Computed values

Compound, Space group, Case, Functional, Mean atomic volume [Å³ per atom]
TaMoS3Se, P3m1, +2% uniaxial strain along [1-100], rev-vdW-DF2, 19.5